Computed values

* Al$_2$InPAs$_2$ (space group P3m1, trigonal), uniaxially strained by -2.25% along [1-100]: GW (G0W0 from PBE) calculated bandgap energy 1.17 eV